DFT results

CoSeBr [C2/m, monoclinic] was studied in rVV10 (remark: doubtful), where its CBM effective mass equals 0.47 m0.
Within LAK, Li<sub>2</sub>RbAsCl<sub>6</sub> [R-3, rhombohedral] is found to have a CBM effective mass of 1.23 m0.
Sr<sub>2</sub>GeNAs [P2<sub>1</sub>/m, monoclinic] was studied in mBEEF, where its CBM effective mass equals 0.25 m0.
Pt<sub>4</sub>HfS<sub>4</sub>Se<sub>6</sub> [Cm, monoclinic] was studied in optB88-vdW, where its CBM effective mass equals 0.46 m0.
YInSnBr6 [P312] was studied in DFT (LDA), where its CBM effective mass equals 1.01 m0.
Within r2SCAN+D3(BJ)-ATM, ZnNa<sub>2</sub>PH [P2<sub>1</sub>/m, monoclinic] is found to have a CBM effective mass of 0.55 m0.
Al4PAsSb2 [Amm2] was studied in hybrid DFT (HSE06), where its CBM effective mass equals 0.22 m0.
Within DFT (r2SCAN), K2CuIrH6 [P-3m1] is found to have a CBM effective mass of 0.72 m0.